First-principles data

Formula & Space group & Case & Functional & Remark & In 3d core-level shift relative to the same site in the perfect crystal [eV] & In 3d core-level binding energy shift relative to the average over In sites in the perfect crystal [eV] \\
\hline
InGaZnO4 & P2/m & S on O's site, Ga and Zn ordered in rows, charge 0, on the O site with 1 Ga at 1.94 Å and 3 In at 2.21 to 2.23 Å, atom: In with 5 O at 2.13 to 2.26 Å and 1 S at 2.46 Å, 2.5 Å from the defect & PBEsol ΔSCF on r2SCAN geometries & such values missed their lab check, which had only other elements & -0.01 & 0.01 \\